Simulation summary

PBE run on Ru-Ni-Ag-Al compound RuNiAgAl2 (space group I4mm), (110) face, film 6.3 angstroms in thickness finished: WF = 4.7 eV
WC run on Co-Ni-Al compound CoNiAl2 (space group P4/mmm), (110) face, film 6.1 angstroms in thickness (remark: doubtful) finished: WF = 4.9 eV
r2SCAN run on tantalum tungsten silicide TaWSi4 (space group Cmmm), (010) face, film 15.9 angstroms in thickness finished: WF = 4.3 eV
LDA run on Heusler MnNi2Ge (space group Fm-3m), (110) surface, 6.2 Å film finished: WF = 4.5 eV
PBE run on D022 VNi3 (space group I4/mmm), (100) surface, 5.3 Å film finished: WF = 4.6 eV
LDA run on palladium selenide PdSe (space group P63/mmc), (10-10) face, film 13.3 angstroms in thickness finished: WF = 5.5 eV
PBE run on (110) Zr2CN surface (space group P4/mmm), film 6.9 angstroms in thickness finished: WF = 2.9 eV
PBEsol run on nickel boride Ni2B (space group I4/mcm), (101) face, film 8.0 angstroms in thickness finished: WF = 5.0 eV
PBE run on (100) B19 TiPt surface, film 4.6 angstroms in thickness finished: WF = 4.5 eV
PBE run on vanadium tungsten silicide VW3Si8 (space group Immm), (010) face, film 11.8 angstroms in thickness finished: WF = 4.4 eV
r2SCAN run on rhombohedral Sb (space group R-3m), (11-20) surface, 4.4 Å film (remark: doubtful: the k-mesh, or the interpolation on it, may be too coarse) finished: WF = 4.5 eV [experiment: Sb (rhombohedral, R-3m): work function = 4.55 eV]
PBE run on YInN2 (space group P4/mmm), (110) surface, 7.2 Å film finished: WF = 3.8 eV